Calculated properties

Crystal, System, Functional, Remark, Result
"monolayer of MoS2, then modified (S replaced by O: 8.6 per nm²)", "recoil ejection of MoO from the surface, kick along the outward normal to the group MoO as a whole with ligands that it shared with its neighbours, which has 3 Mo-S, 2 Mo-O and 2 O-Mo bonds to the surface and whose Mo lies 1.63 Å below the highest atom, 1.40 nm² cell at 0 K, one trajectory after a recoil of 18.8 eV", r2SCAN molecular dynamics, -, ΔPE at 86.98 fs 12.61 eV; ΔPE at 107.1 fs 11.65 eV; ΔPE at 129.14 fs 12.31 eV; ΔPE at 153.56 fs 12.44 eV; ΔPE at 179.08 fs 12.50 eV; ΔPE at 206.17 fs 13.84 eV
"Si(100)-(2×1), with one H on each dimer atom, then modified (added HCl: 5.1 per nm²)", "recoil ejection of SiH3 from the surface, kick along the outward normal to the group SiH3 as a whole, which has 1 Si-Si bond to the surface and whose Si lies 2.39 Å below the highest atom, 1.18 nm² cell at 0 K, one trajectory after a recoil of 4.047 eV", r2SCAN molecular dynamics, -, ΔPE at 195.81 fs 3.19 eV; ΔPE at 241.3 fs 3.39 eV; ΔPE at 280.9 fs 3.22 eV
fluorinated monoclinic HfO2(-111) with 18.3 × 10¹⁴ F atoms/cm², "one impact of a neutral 25 eV Ne atom, normal incidence, impact parameters 1.14 Å to F (1.0 Å above the surface) and 1.30 Å to Hf (0.5 Å below), slab at 0 K, depth measured from the topmost host atom, positive inward", r2SCAN molecular dynamics, "one trajectory, not a mean", ΔPE at 31.8 fs 11.16 eV; ΔPE at 65.4 fs 15.77 eV; ΔPE at 107.3 fs 14.76 eV; ΔPE at 149 fs 14.59 eV; ΔPE at 223.6 fs 13.02 eV
"initially bare TiN(100), then modified (N replaced by 3 F: 2.8 per nm²)", "recoil ejection of TiF4 from the surface, kick along the outward normal to the group TiF4 as a whole with ligands that it shared with its neighbours, which has 1 Ti-N and 4 F-Ti bonds to the surface and whose Ti lies 0.20 Å below the highest atom, 0.71 nm² cell at 0 K, one trajectory after a recoil of 9.062 eV", r2SCAN molecular dynamics, -, ΔPE at 15.37 fs 2.17 eV; ΔPE at 32.11 fs 3.51 eV; ΔPE at 51.76 fs 4.90 eV; ΔPE at 74.22 fs 5.35 eV; ΔPE at 96.67 fs 5.35 eV; ΔPE at 120.72 fs 4.79 eV
pristine MgO(100), "one impact of a neutral 25 eV H atom, normally incident, impact parameters 1.09 Å (O, at the top) and 1.11 Å (Mg, at the top), 0 K, depth zero at the highest host atom, positive inward, negative outward", r2SCAN molecular dynamics, "one trajectory, not a mean", ΔPE at 0.1 fs -0.05 eV; ΔPE at 1 fs -0.12 eV; ΔPE at 1.9 fs -0.21 eV; ΔPE at 2.9 fs 0.18 eV; ΔPE at 3.8 fs 2.59 eV; ΔPE at 4.8 fs 4.06 eV
rearranged amorphous Al2O3 with F, "one impact of a neutral 5 eV H atom, normal incidence, impact parameters 1.32 Å to F (0.7 Å above the surface) and 1.45 Å to Al (0.5 Å below), slab at 0 K, depth measured from the topmost host atom, positive inward", r2SCAN molecular dynamics, "one trajectory, not a mean; a learned potential made the glass", ΔPE at 77.2 fs 0.54 eV
Cu(111) without adsorbates, "one impact of a neutral 50 eV Ar atom, incident axis tilted 55° from the surface normal, two top-layer Cu atoms 1.26 and 0.38 Å off axis, slab T = 0 K, depth from the top host atom (+ below, − above)", r2SCAN molecular dynamics, "one trajectory, not a mean", ΔPE at 26.1 fs 5.29 eV; ΔPE at 30.7 fs 9.06 eV; ΔPE at 41.4 fs 13.04 eV; ΔPE at 56.2 fs 7.10 eV; ΔPE at 71.5 fs 6.38 eV; ΔPE at 86.8 fs 8.23 eV
rearranged amorphous SiO2 with F, "one impact of a neutral 50 eV Ar atom, incident at 30° from the normal, on a line that passes 1.22 Å from F at the top and 0.88 Å from O 3.1 Å below the top, slab at 0 K, depths below the host's highest atom, negative above it", r2SCAN molecular dynamics, "one trajectory, not a mean; a learned potential made the glass", ΔPE at 199 fs 19.33 eV; ΔPE at 240.5 fs 16.41 eV; ΔPE at 322.9 fs 13.86 eV